Computed values

DFT (PBEsol) gives ZrHf2CN2 (C2, #5) (remark: doubtful: it includes the strain energy of another functional's geometry) an energy of mixing from ZrHf2N3 and ZrHf2C3 in the Immm structure of -50.45 meV/atom.